harmonic transition-state theory on optB88-vdW//rev-vdW-DF2 run on the reaction Rh(cyclo[CCHCHCHCH])(CO)2* → Rh(CO)2* + cyclo[CCHCHCHCH]* on Rh(100) (remark: the same calculation in rev-vdW-DF2 missed its lab check on barriers; an adsorbate's ring lies on the surface, and has nearly left its metal) finished: lg(k_fwd/s⁻¹) at 200 °C = 5.8, lg(k_fwd/s⁻¹) at 300 °C = 6.9, lg(k_fwd/s⁻¹) at 400 °C = 7.8
harmonic transition-state theory on RPBE//rev-vdW-DF2 run on reaction Ir(MeCp)(cod)* → Ir(cyclo[C(CH2)CHCHCHCH])(cod)* + H* on Ir(211) precovered with 7.7 NH per nm², 1.82 nm² cell, cod: 1,5-cyclooctadiene (remark: may be too fast, as any rise to the separated fragments isn't counted; the reactant is unbound in this method, so this means little) finished: lg(k_fwd/s⁻¹) at 200 °C = -1.0, lg(k_fwd/s⁻¹) at 300 °C = 1.4, lg(k_fwd/s⁻¹) at 400 °C = 3.1
harmonic transition-state theory on r²SCAN+rVV10//rev-vdW-DF2 run on *CH₃CH₂I → *CH₂CH₂I + *H on Mo(110) predosed with fluorine to 10.7 atoms nm⁻², in-plane cell area 1.12 nm² (remark: the same calculation in rev-vdW-DF2 missed its lab check on clean surfaces' barriers; the layer has a lower arrangement that the search missed; the barrier may be too high, as the path starts above the reactants' lowest state; the layer rearranges into a higher form than its reference, and a lower one may exist) finished: lg(k_fwd/s⁻¹) at 200 °C = 3.3, lg(k_fwd/s⁻¹) at 300 °C = 4.8, lg(k_fwd/s⁻¹) at 400 °C = 5.8